C54 TiSi2 with As substituted on Si sites at the (113) twin boundary, most stable site, one solute atom per 0.72 nm², with a the shortest axis and c the longest by DFT (r2SCAN) => shortest As-Si distance from the solute 2.56 Å, shortest As-Ti distance from the solute 2.65 Å, Bader charge of the As solute -0.83 e, volume of the Voronoi polyhedron around the As solute 16.6 Å3
As substituting for Si at the Σ5 (210)[001] symmetric tilt grain boundary in diamond-cubic Si, most stable site, charge 0, one solute atom per 0.99 nm² by DFT (r2SCAN) (remark: a carrier is delocalized, so it depends on the cell's size) => shortest As-Si distance from the solute 2.38 Å, volume of the Voronoi polyhedron around the As solute 21.4 Å3
As substituting for Si at the Σ3 (111)[1-10] symmetric tilt boundary in fluorite NiSi2, most stable site, one solute atom per 0.88 nm² by DFT (r2SCAN) => shortest As-Si distance from the solute 2.41 Å, shortest As-Ni distance from the solute 2.41 Å, Bader charge of the As solute -0.34 e, volume of the Voronoi polyhedron around the As solute 19.3 Å3
As substituting for Si at the coincidence interface of tetragonal WSi2(110) with Si-terminated 3C-SiC(111), most stable site, one solute atom per 0.71 nm², matched at 4:9 surface cells, rotated by 0.2°, SiC strained by -1.7% and -2.5% by DFT (r2SCAN) (remark: an idealized interface, with no sites tried inside the SiC) => shortest As-Si distance from the solute 2.33 Å, shortest As-W distance from the solute 2.63 Å, Bader charge of the As solute -0.80 e, Hirshfeld-partitioned magnetic moment of solute As 0.00 μ_B, volume of the Voronoi polyhedron around the As solute 15.7 Å3